Computed values

At the HSE06 on r2SCAN geometries level, an O atom (bonded to 1 In, 1 Ga and 1 Zn; 2.05 Å from the defect) at interstitial H (charge +1; as a hydroxyl; nearest metals Ga at 2.4 Å, In at 2.7 Å, Ga at 2.8 Å, Zn at 2.9 Å and In at 3.5 Å) in low-density amorphous structure of InGaZnO4 at 5.53 grams per cubic centimetre (remark: such values missed their lab check; a learned potential made the glass; the sign means little, as η is near 1) shows a ¹⁷O C_Q of -4.24 MHz.